First-principles data

According to r²SCAN+rVV10, Ruddlesden-Popper Ba5Ti4O13 (stress-free, space group Fmm2, the ideal Ruddlesden-Popper cell's axes a ≤ b) (remark: not checked against measurements) has a mean bond angle at the anions that join octahedra of 173.8 degrees and a largest deviation of a cell angle from 90° of 0.2 degrees.
At the PBEsol level, Ruddlesden-Popper-type Ba₅Hf₄O₁₃ (fully relaxed, space group I4/mmm, axes of the ideal Ruddlesden-Popper cell with a ≤ b) (remark: not checked against measurements; its symmetry isn't settled) shows a mean bond angle at the anions that join octahedra of 179.3 degrees.
At the LDA level, perovskite CaTiO₃:Bi,Sc (1 Bi_Ca + 1 Sc_Ti per 8 f.u.) (stress-free P1 structure, one SQS configuration, axes of the pseudocubic cell with a ≤ b ≤ c) (remark: not checked against measurements; the perovskite cell's tilts and polarity may come from its cation order) shows a mean bond angle at the anions that join octahedra of 152.0 degrees and a largest deviation of a cell angle from 90° of 1.4 degrees.